Relaxed structures from a DFT study of cleavage through a sheet of Al on Cu sites in the (111) plane of Cu (Fm-3m); 18.09 Al per nm² or 1 per primitive cell of the plane, neutral cell, cut between atomic planes 2.06 Å apart

They can include metastable forms, forms that only their symmetry keeps from distorting, and reference structures, such as a clean host or a free molecule. Many lattices were held, and may come from another functional. Learned potentials proposed many of the starting structures, and made any amorphous part.

A slab (1 Al and 6 Cu atoms), relaxed in r2SCAN with the first atom held:
7
Lattice="2.5267 0 0 1.2634 2.1882 0 0 0 24.9" pbc="T T F"
Cu 1.262 0.729 12.439
Cu 1.262 0.729 6.289
Cu 2.525 1.458 8.333
Cu 3.789 2.188 10.381
Cu 2.525 1.458 14.495
Cu 3.789 2.188 16.581
Al 1.262 0.729 18.731

A periodic cell of the crystal with a sheet of the guest (1 Al and 6 Cu atoms), relaxed in r2SCAN with its height free:
7
Lattice="2.5267 0 0 1.2634 2.1882 0 -1.2634 0.7294 14.5852" pbc="T T T"
Cu 1.263 0.729 1.083
Cu 2.527 1.459 3.158
Cu 1.263 2.188 5.22
Cu 1.263 0.729 7.281
Cu 0 1.459 9.344
Cu 1.263 2.188 11.419
Al 1.263 0.729 13.543
